First-principles data

formula & space group & system & lab value & functional & remark & result \\
\hline
AlRhCl6 & - & rhodium-site cobalt (CoRh) in a sheet, 1/4 substitution & - & PET-OMat-S (machine-learned potential) & - & ΔE_sub 0.14 eV \\
Ir & - & slab model of the (0001) surface, with a thickness of about 13 Å & - & WC & - & electronic density of states near the Fermi level (within about 0.2 eV) 1.225 states/eV per atom \\
cubic ZnIrTaMg (110) surface & F-43m, no. 216 & film thickness 4.4 Å & - & r²SCAN+SOC & - & surface energy γ 1.68 J/m2 \\
monoclinic Ag2Pd7Ba3 & C2/m, no. 12 & silver-site indium (InAg), 1/6 substitution & - & BLYP & - & electronic density of states near the Fermi level (within about 0.4 eV) 0.306 states/eV per atom \\
rhombohedral HfGe5N8 & R-3m, no. 166 & neutral missing nitrogen atom (VN) (next to 4 Ge), pure-element reservoirs, 28-atom supercell & - & HSE06 & doubtful: it includes the strain energy of another functional's geometry & formation enthalpy 3.04 eV \\
monoclinic Zn4CdMgO6 & Pm, no. 6 & magnesium-site indium (InMg), 1/4 substitution & - & r2SCAN & - & ΔE_sub 2.94 eV \\
hexagonal MoSi2C3 & P6_3mc, no. 186 & neutral copper interstitial defect (Cu(i)), cell size N_atoms = 48 & - & HISS & - & electronic density of states near the Fermi level (within about 0.4 eV) 0.233 states/eV per atom \\
triclinic SiO2 & P-1, no. 2 & silicon-site platinum (PtSi) (site 1 of 2), 1/12 substitution & undoped SiO2 (amorphous, fused silica): band gap 9.0 eV (298 K) & PBEsol & - & calculated largest energy gap near the Fermi level 2.160 eV; calculated gap between the highest occupied and lowest unoccupied levels 0.281 eV \\
triclinic Pb7S3Se3Te & P1, no. 1 & neutral tellurium-on-selenium antisite (TeSe) (site 3 of 3), cell size N_atoms = 28 & - & HSE06 & - & calculated largest energy gap near the Fermi level 0.833 eV; calculated gap between the highest occupied and lowest unoccupied levels 0.833 eV \\
tetragonal RuCoYGe2 & I-4m2, no. 119 & germanium-site arsenic (AsGe), doped with 10% arsenic & - & PBEsol & - & electronic density of states near the Fermi level (within about 0.4 eV) 0.497 states/eV per atom \\
tetragonal Al2CuO4 & I4_1/amd, no. 141 & aluminum-site phosphorus (PAl), 1/8 substitution & - & HSEsol & - & net spin magnetisation per cell 2 μ_B; max. atomic spin moment m_s 0.470 μ_B \\
WO3 & P63/mcm & F substituting for O (next to 1 W), 1 in 18 & - & r²SCAN+rVV10 & - & ΔE_sub -0.75 eV \\
tetragonal MoW2VSi8 & P4/mmm, no. 123 & silicon-site germanium (Ge(Si)) (next to 5 Si, 4 V and 1 W), 1/32 substitution & - & PBEsol & - & ΔE_sub 0.61 eV \\
orthorhombic Pt2FeZr5 (100) surface & Pbam, no. 55 & film thickness 7.2 Å & - & LDA & - & WF 2.76 eV \\
trigonal PbThBr6 & P-31c, no. 163 & - & - & r2SCAN & - & density 5.095 g cm⁻³; average nearest-neighbor distance ⟨d_NN⟩ 2.874 Å; cell parameter a 7.179 Å; unit cell dimension c 13.42 Å; average bond length from Br to its 2 closest atoms 2.943 Å \\
tetragonal Rh3MnZr4 (110) surface & P4/mmm, no. 123 & film thickness 6.8 Å & - & r2SCAN & - & net magnetization 0.31 μB per atom \\
ReO3-type ZrCaF6 (001) surface & - & film thickness 8.5 Å & - & PBEsol & - & surface energy γ 0.27 J/m2 \\
Ba2CaAg2S4 & C2/m & - & - & PBEsol & - & frequency of the lowest Γ-point optical mode (negative values denote imaginary frequencies) 52.81 cm^-1 \\
trigonal V2TiHf2S10 & P-3m1, no. 164 & - & - & vdW-DF-C09 & - & electronic density of states near the Fermi level (within about 0.4 eV) 0.378 states/eV per atom; spin polarization ratio near the Fermi energy 63.28 %; max. atomic spin moment m_s 1.171 μ_B \\
tetragonal ordered SrAg2In1.5Al0.5 & P-4m2, no. 115 & neutral silver-on-indium antisite (AgIn) (4-fold site), pure-element reservoirs, 30-atom supercell & - & r2SCAN & - & formation enthalpy 0.57 eV \\
orthorhombic Ir5Ta3 & Cmmm, no. 65 & neutral missing iridium atom (VIr) (site 3 of 3), 32-atom supercell, Ir-rich conditions & - & r²SCAN+SOC & doubtful: it includes the strain energy of another functional's geometry & formation enthalpy 2.73 eV \\
trigonal KCs2I3 (10-10) surface & P-3m1, no. 164 & film thickness 13.6 Å & - & r²SCAN+D3(BJ)+SOC & - & VBM depth below vacuum 5.31 eV \\
hexagonal SnAuPd6 & P-6m2, no. 187 & - & - & PBEsol & - & volume 15.4 Å³/atom \\
Ta4Nb4Pb & Imm2 & - & - & HSE06 & - & calculated band gap 0.00 eV \\
tetragonal ordered Cd0.25Hg0.375Zn0.375S & P-4, no. 81 & zinc-site magnesium (MgZn) (site 1 of 2), 1/6 substitution & - & RS-DDH & - & calculated largest energy gap near the Fermi level 1.818 eV; calculated gap between the highest occupied and lowest unoccupied levels 1.818 eV \\
tetragonal MoNb2Hf (110) surface & P4/mmm, no. 123 & film thickness 4.6 Å & - & HSE06 & - & electronic density of states near the Fermi level (within about 0.2 eV) 0.916 states/eV per atom \\
SrMgZnSb2O8 & P3 & - & - & sX-LDA & - & calculated band gap 3.63 eV \\
tetragonal Pd2CaPAs (100) surface & I4mm, no. 107 & film thickness 8.4 Å & - & PET-OMat-S (machine-learned potential) & - & surface energy γ 0.75 J/m2 \\
monoclinic In2AgAu6Sb & Cm, no. 8 & neutral missing indium atom (VIn) (10-fold site), pure-element reservoirs, 30-atom supercell & - & r2SCAN & - & formation enthalpy 1.08 eV \\
Mg5CdHg2Se8 & Cm & - & - & HSE06 & - & heat of formation -1.05 eV/atom \\
cubic RhMnTe (110) surface & F-43m, no. 216 & film thickness 8.6 Å & - & HSEsol & - & electronic density of states near the Fermi level (within about 0.2 eV) 0.349 states/eV per atom; spin polarization ratio near the Fermi energy 46.05 %; max. atomic spin moment m_s 4.364 μ_B \\
triclinic GaSnCsF6 & P1, no. 1 & neutral missing fluorine atom (VF) (site 2 of 6), pure-element reservoirs, 27-atom supercell & - & PBEsol & - & formation enthalpy 5.07 eV \\